Ir2AgCuAl12 in P3m1, at 10 GPa by vdW-DF-C09 → electronic density of states near the Fermi level (within about 0.4 eV) 0.338 states/eV per atom